Computed values

Compound, Space group, experiment, Method, Remark, Formation energy [eV/atom]
O₂SnZn, P4mm, -, LDA, -, -1.35
AlIn₄P₄Sb, Cm, -, PBEsol+D3, -, -0.21
CoNi₂PtSi₄, Pm, -, PBEsol, -, -0.65
TaZr2N3, I4/mmm, -, revTPSS, doubtful: it includes the strain energy of another functional's geometry, -1.54
orthorhombic NaO4Cl, Cmcm, "formation enthalpy -382.9 kJ/mol, or -0.6614 eV/atom", PBE, doubtful: it includes the strain energy of another functional's geometry, -0.52
CdHfO₃, Cm, -, SevenNet-l3i5 (machine-learned potential), -, -2.43
PtRu₃, Pmm2, -, PBE, -, 0.05
ordered SnTe₀.₇₅Se₀.₂₅, R3m, -, PBE, doubtful: it includes the strain energy of another functional's geometry, -0.29
O₉Sr₄TlV₂, Fmm2, -, PBE+U, -, -2.72
GeO₄Zn₃, R3m, -, rev-vdW-DF2, -, -1.40
WC-type NW, -, "formation enthalpy -24.5 kJ/mol (δ, WC-type, 298 K)", AM05, -, -0.39
AsI₃, P3̄1m, AsI3 (R-3): formation enthalpy -13.6 kcal/mol (298 K), PBE+D3(BJ), -, -0.52